Computed values

| crystal | symmetry | case | method | result |
|---|---|---|---|---|
| Sc2GaAlN4 | P4/mmm, No. 123 | (001) biaxial strain, ε = -2.4% | HSE06 | calculated energy gap 1.49 eV |
| WS2 | P63mc | - | r²SCAN+rVV10 | lowest optical phonon frequency at Γ (imaginary shown as negative) 27.70 cm⁻¹ |
| Zr3ScCd4 | I4mm, No. 107 | fixed Zr3ScAu4 cell | PBEsol | mean density of states in a window of roughly ±0.2 eV centred on E_F 0.582 states/eV per atom |
| Ta2Nb2CN | P3m1 | +1% biaxial strain in the (0001) plane | r2SCAN | lattice constant a 3.148 Å; lattice constant c 9.722 Å; theoretical density 11.42 g/cm3; ⟨d_NN⟩ 2.186 Å; shortest center-to-vertex distance in the Ta coordination polyhedron 2.167 Å; distance from tantalum to the furthest atom in its first coordination sphere 2.192 Å |